DFT results

[r²SCAN] NbAu4Zn in P4/mmm: volume = 17 Å³ per atom
[r2SCAN+SOC] orthorhombic Ba2AlSbS5 in Pnma: valence spin splitting = 0.00 meV, valence spin splitting coefficient α = 0.00 eV Å, conduction spin splitting = 0.00 meV, conduction spin splitting coefficient α = 0.00 eV Å
[r²SCAN] NaY(CN2)2 in Pbcn: energy of formation = -0.9 eV per atom
[r²SCAN] cubic LaScZnGa in F-43m: wavelength (dip in reflectance) = 500 nm, reflectance (dip in reflectance) = 50 %
[r²SCAN] trigonal BiScSbO6 in P-31c, Sb-121 Mossbauer data: isomer shift against InSb (Sb) = 8.02 mm/s, quadrupole coupling (Sb) = -1.83 mm/s, field gradient Vzz (Sb) = 4.17 ×10²¹ V/m², field gradient's asymmetry (Sb) = 0.00
[r2SCAN+U+rVV10] Tl2CdFeCl6 in P4mm: energy above hull = 46 meV/atom, density = 5.15 g/cm³, formation energy with spin-orbit coupling = -1.186 eV/atom
[r2SCAN+U] orthorhombic ordered Ba0.5Sr3.5MnTi3O12 in Amm2: net moment = 0.0 μB per atom
[r2SCAN shifted to the HSE06 gap] trigonal TlMnIO6 in P312: calculated onset above band gap = 0.49 eV, onset of direct absorption at 10 per μm = 3.57 eV, direct absorption at 589 nm = 0.00 per μm, efficiency of an ideal solar cell 0.5 μm thick by direct absorption = 5.1 %
[r²SCAN] hexagonal GdCu2Zn3 in P6/mmm: unscreened plasma energy of free electrons = 5.24 eV, least unscreened plasma energy over polarisations = 4.69 eV, lowest plasmon = 12.71 eV, plasmonic quality −ε1/ε2 at 633 nm = 0.73, sunlight absorbed by an opaque piece = 33 %, daylight through a 10 nm film = 39 %
[r²SCAN] cubic ScMgCuGa in F-43m: volume = 17 Å³ per atom
[r2SCAN+rVV10] cubic Fr2AgInBr6 in Fm-3m: energy of formation = -1.4 eV per atom
[r2SCAN+rVV10] monoclinic CdSnSbP in Cc: energy above hull = 20 meV/atom, cohesive energy = 2.87 eV/atom, density = 5.42 g/cm³, formation energy with spin-orbit coupling = -0.087 eV/atom
[r²SCAN] hexagonal Sc2MgB6 in P6/mmm: volume = 10 Å³ per atom
[r²SCAN] tetragonal Pd5SnTe in P4/mmm (remark: metallic, and in good metals electrons carry most of the heat): bulk over shear modulus = 5.35, longitudinal sound speed = 4.03 km/s, transverse sound speed = 1.56 km/s, mean sound speed = 1.77 km/s, Debye temperature = 202 K, minimum lattice thermal conductivity = 0.59 W/(m K)
[r²SCAN] tetragonal Sr2IrSnN in P4/mmm: volume = 24 Å³ per atom
[r2SCAN+rVV10] orthorhombic Y5AuSb2 in Pnma: mean Bader charge (Y) = 1.41 e, mean Bader charge (Au) = -2.84 e, mean Bader charge (Sb) = -2.08 e